First-principles data

Q: What does hybrid DFT (HSE06) give for LaBiGeO₆ (space group P312)?
A: The theoretical band gap is 3.63 eV.

Q: What does our DFT code (r2SCAN) give for GaAs grown in a hydrogen ambient (10^−4 bar, 800 °C, anion share 0.7) with Mg at a doping level of 10^18.1 cm⁻³ and given a post-growth anneal at 600 °C?
A: The log10 of the holes per cm³ is 18.07, the log10 of the compensating charge per cm³ is 13.54 and the supersaturation is -0.602 eV.

Task: estimate the DFT code (r2SCAN) result for GaAs containing 10^19 Be atoms/cm³, grown at 600 °C and anion richness 0.5 (0 = anion-poor, 1 = anion-rich) (remark: in holes, at the solubility limit).
Answer: log10 of the doping limit per cm³ 20.37

Task: estimate the DFT (r2SCAN) result for Ca₃Ag₂Si₄ (space group P-62m).
Answer: net magnetic moment 0.00 μB/atom

Q: What does DFT (r2SCAN) give for Pt₃Cu₂Ga (space group C2/m)?
A: The density is 15.37 g/cm³, the energy above competing phases is 207 meV/atom, the cohesive energy is 4.82 eV/atom and the states at Fermi level is 0.51 per eV per atom.

Q: What does our DFT code (LDA, charged gate) give for the CN/Si₁Ge₁/CN channel (strain +2%, 2E13 electrons/cm²)?
A: The Stark shift of the gap is -26 meV.

Task: estimate the DFT (r2SCAN) result for PtRhF₅ (space group C2/c).
Answer: theoretical least direct gap 1.00 eV

Q: What does VASP (PBE) give for Cu/Pd(100) grown at −2% strain, 310 K and 0.001 ML s⁻¹?
A: The descent barrier is 0.490 eV, the log10 of the islands per cm² is 12.56, the seed left bare at 1 ML is 0.878 % and the atoms swapped into the seed is 0.0 %.